Calculated properties

atomic H adsorbed on bare anatase TiO2(001), coverage 0.78 per nm² / RPBE-D3//r2SCAN+rVV10 (remark: not checked against measurements; a self-trapped state could be lower; the gap nearly closes, so it's sensitive to the cell and method; the real surface's reconstruction is left out) / Ead (negative values indicate attraction to the surface): -2.70 eV / Ead referenced to 0.5 H2: -0.42 eV
an isolated pair of neutral Co and Rb atoms, lowest electronic state found, classical scattering by the repulsive part of the potential, by centre-of-mass energy / scalar-relativistic ωB97M-V (remark: not checked against measurements) / elastic momentum-transfer cross section Qm at 100 eV: 3.70 Å² / elastic momentum-transfer cross section Qm at 300 eV: 2.35 Å² / elastic momentum-transfer cross section Qm at 1000 eV: 1.33 Å² / elastic momentum-transfer cross section Qm at 3000 eV: 0.677 Å²
gas-phase dissociative ionization e⁻ + Mo(iPr)F5 → Mo(iPr)F4 + F⁺ + 2 e⁻ / B2GP-PLYP-D3(BJ)//ωB97X-D3(BJ) (remark: not checked against measurements) / 0 K thermochemical limit for the reaction: 20.72 eV
orthorhombic Mo2CoB2 (Immm), r2SCAN-relaxed structure, a < b < c / r2SCAN / ρ₀λ product along a (constant mean free path approximation): 10.3 ×10⁻¹⁶ Ω m² / resistivity–mean free path product for transport along b, constant-λ approximation: 8.54 ×10⁻¹⁶ Ω m² / resistivity–mean free path product for transport along c, constant-λ approximation: 13.9 ×10⁻¹⁶ Ω m² / ρ0λ from the directionally averaged conductivity in the constant-mean-free-path approximation: 10.5 ×10⁻¹⁶ Ω m²